Formula & Symmetry & System & Theory & Remark & Electron effective mass [electron masses] & experiment \\
\hline
CuAlSe2 & R-3m, no. 166 & - & LDA & - & 0.34 & - \\
CGeSi14 & P-4m2, no. 115 & - & r2SCAN & - & 0.31 & - \\
Al5InTe3Se3 & - & freestanding sheet, +2% biaxial strain in its plane & PBEsol & - & 0.25 & - \\
Ga2AlN3 & P3m1 & +3% uniaxial strain along [11-20], other dimensions held & PBE & - & 0.20 & - \\
HfWO5 & I4mm, no. 107 & - & PBE & - & 0.44 & - \\
γ-Si3N4 & - & at 16 GPa & revPBE & - & 0.38 & Si3N4 (amorphous): electron mass = 0.5 m_e (film, approximate value) \\
SrAl2SnO6 & Imm2, no. 44 & - & PBE+U & - & 0.29 & - \\
Zn3S2Se & P3m1, no. 156 & +4.5% biaxial strain in the (0001) plane, other dimensions held & optB88-vdW & - & 0.12 & - \\
CSi3O8 & C2/m, no. 12 & - & LDA & - & 0.84 & - \\
AlPO4 & P6_3mc, no. 186 & -2.4% biaxial strain in the (0001) plane & PBE+D4 & - & 0.66 & - \\
GeMoN2F4 & Amm2, no. 38 & - & AM05 & doubtful & 3.95 & - \\
MgZrO3 & Cm, no. 8 & - & r2SCAN & doubtful & 1.46 & - \\
In3GaSe3S & P3m1, no. 156 & - & PBE+D3(BJ) & - & 0.09 & - \\
PbZnSe2 & P3m1, no. 156 & - & LDA (VWN) & - & 0.34 & - \\
WMo3Se2Te6 & P3m1 & - & rev-vdW-DF2 & doubtful & 0.50 & - \\
CuAlTe2 & - & sheet, +3% uniaxial strain in its plane, at right angles to a shortest lattice vector & GLLB-SC & - & 0.20 & - \\
PdP2 & C2/c, no. 15 & +1% biaxial strain in the (001) plane & PBE & - & 0.20 & - \\
CuAlC2O6 & R-3 & - & PBEsol & - & 1.22 & - \\
Rb2Ni3S4 & Fmmm, no. 69 & -1.5% uniaxial strain along [010] & vdW-DF-cx & doubtful & 1.11 & - \\
CuAlCl4 & P2/m, no. 10 & +2.4% uniaxial strain along [100] & LDA & - & 0.44 & - \\
Ga5AlAs6 & R3 & - & PBE & - & 0.03 & - \\
Zn2HfSnO6 & R3, no. 146 & - & r2SCAN & - & 0.30 & - \\
Mg2Cl3Br & P3m1, no. 156 & - & PBE+D3(BJ) & - & 0.36 & - \\
HgBr & I4/mmm, no. 139 & +1.12% shear strain between [110] and [001] & rev-vdW-DF2 & - & 0.32 & - \\
SnSi4C5 & Imm2, no. 44 & +1% biaxial strain in the (001) plane & PBEsol & doubtful & 0.33 & - \\
MgCd2S3 & P6_3mc, no. 186 & +2% biaxial strain in the (10-10) plane, other dimensions held & LDA & - & 0.14 & - \\
InGaAl2O6 & R3 & - & LDA & - & 0.31 & - \\
Mg4CdZnO6 & P2/m & - & LDA & - & 0.29 & - \\
Hf2ZrSnO8 & P1, no. 1 & +2.4% uniaxial strain along [001], other dimensions held & PBEsol & - & 1.34 & - \\
CdZnSSe & P3m1, no. 156 & -3% biaxial strain in the (0001) plane & PBE & - & 0.10 & - \\
GeTe & - & freestanding sheet & WC & doubtful & 0.11 & - \\
elpasolite Cs2LiYCl6 & Fm-3m, no. 225 & -1% uniaxial strain along [110] & PBEsol & - & 1.21 & - \\